Computed values

## Ru3Co4 intermetallic (space group C2/m), (100) face, 12.4 Å film
DFT (r2SCAN) results
remark: doubtful: it includes the strain energy of another functional's geometry
surface energy σ: 2.91 J/m²

## TiPtSi2 (titanium platinum silicide) (space group Pmn21), (100) face, 8.1 Å film
MACE-MPA-0 (machine-learned potential) results
surface energy σ: 1.23 J/m²

## thorium silicate (space group I41/amd), (100) face, 10.7 Å film
r2SCAN+D4 results
surface energy σ: 1.04 J/m²

## V2NbTa2C5 (vanadium niobium tantalum carbide) (space group Immm), (010) face, 4.4 Å film
rev-vdW-DF2 results
remark: doubtful: it includes the strain energy of another functional's geometry
surface energy σ: 1.95 J/m²

## wurtzite mercury sulfide (space group P63mc), (11-20) face, 4.2 Å film
DFT (PBEsol) results
surface energy σ: 0.17 J/m²

## zircon-type calcium chromate, (110) face, 10.4 Å film
DFT (PBE) results
remark: doubtful
surface energy σ: 0.40 J/m²

## AlGa5P6 (aluminum gallium phosphide) (space group Cm), (010) face, 11.7 Å film
DFT (PBEsol) results
remark: doubtful: it includes the strain energy of another functional's geometry
surface energy σ: 0.89 J/m²

## B3NP2 (space group Imm2), (100) face, 6.0 Å film
DFT (r2SCAN) results
surface energy σ: 1.24 J/m²

## ordered Pt2Ge0.5Si0.5 (space group C2/m), (010) face, 8.0 Å film
DFT (PBE) results
surface energy σ: 1.39 J/m²

## Ru2Rh intermetallic (space group C2/c), (001) face, 10.6 Å film
DFT-LDA results
surface energy σ: 3.02 J/m²

## NiCu (space group C2/m), (001) surface, 4.2 Å film
r2SCAN+rVV10 results
remark: doubtful: it includes the strain energy of another functional's geometry
surface energy σ: 2.35 J/m²

## ordered Hf0.5Ti0.5B (space group Pmn21), (100) face, 7.8 Å film
DFT (PBEsol) results
surface energy σ: 3.20 J/m²

## HfPtSi2 (hafnium platinum silicide) (space group Pmn21), (010) face, 17.1 Å film
DFT (PBEsol) results
surface energy σ: 2.02 J/m²

## ZnHfO3 (zinc hafnium oxide) (space group R3c), (11-20) face, 10.6 Å film
PET-OMat-S (machine-learned potential) results
surface energy σ: 1.25 J/m²

## BaGeF6 (space group R-3m), (11-20) surface, 7.5 Å film
PET-OMat-S (machine-learned potential) results
surface energy σ: 0.21 J/m²

## lithium aluminum disulfide (space group R3m), (11-20) face, 3.8 Å film
DFT (PBE) results
surface energy σ: 0.11 J/m²

## β-CoGa, (110) face, 10.2 Å film
r2SCAN+rVV10 results
remark: doubtful: it includes the strain energy of another functional's geometry
surface energy σ: 2.02 J/m²

## w-boron nitride, (10-10) face, 11.1 Å film
revTPSS results
remark: doubtful: it includes the strain energy of another functional's geometry
surface energy σ: 2.06 J/m²

## CuPt-ordered In0.5Al0.5P, (11-20) face, 4.0 Å film
PBE+D3(BJ) results
remark: doubtful: it includes the strain energy of another functional's geometry
surface energy σ: 0.78 J/m²

## Pb6SeTe5 (space group P-3m1), (10-10) face, 7.8 Å film
DFT (PBEsol) results
surface energy σ: 0.42 J/m²

## TiVSi4 (space group P2/c), (001) surface, 4.1 Å film
r2SCAN+rVV10 results
remark: doubtful: it includes the strain energy of another functional's geometry
surface energy σ: 2.40 J/m²

## GeSi2N4 (space group P21/m), (010) face, 4.4 Å film
PBE+D3 results
remark: doubtful: it includes the strain energy of another functional's geometry
surface energy σ: 2.78 J/m²

## LuScAlN3 (space group Imm2), (010) surface, 4.5 Å film
DFT (PBE) results
remark: doubtful: it includes the strain energy of another functional's geometry
surface energy σ: 0.84 J/m²

## fcc iridium (space group Fm-3m), (001) face, 9.7 Å film
AM05 results
remark: doubtful: it includes the strain energy of another functional's geometry
surface energy σ: 3.24 J/m²